{"compound": "Pd₅Fe", "system": "thin film exposing the (010) face, roughly 11 Å in thickness, outermost Pd sites occupied by Pt", "method": "PBEsol+DMFT", "largest lasting moment of a d shell in the paramagnet [μB]": 2.961, "largest instantaneous moment of a d shell [μB]": 3.085}
{"compound": "Mg2NiSO3", "space_group": "Amm2", "method": "PBEsol+DMFT", "largest lasting moment of a d shell in the paramagnet [μB]": 0.050, "largest instantaneous moment of a d shell [μB]": 1.174}